Task: estimate the r²SCAN + spin-orbit coupling result for BaPb3Ti4O12 (Pmm2, No. 25).
Answer: energy separation of the spin-split valence bands 10 meV, valence-band spin-splitting constant 0.30 eV Å and conduction-band spin splitting 0.00 meV